We ran MACE-MPA-0 (machine-learned potential) on NbTaY₆O₁₄ (C2/m, #12) and found that its bulk modulus B0 is 158 GPa.
We ran PET-OMat-S (machine-learned potential) on AlGaIn₄P₆ (Pm, #6) and found that its bulk modulus B0 is 64 GPa.
When Sc₃In₃Ga₂BAl₃N₁₂ (P3, #143) is calculated with PET-OMat-S (machine-learned potential), the bulk modulus B0 is 153 GPa.
We ran GFN1-xTB (tight binding) on Ga₂InAl₂P₅ (Imm2, #44) and found that its bulk modulus B0 is 71 GPa.